Computed values

According to HSE12s, Al4Sb3P in Imma (remark: doubtful: it includes the strain energy of another functional's geometry) has an E_mix (ref. AlP and AlSb, both P42/mnm) of 44.12 meV per atom.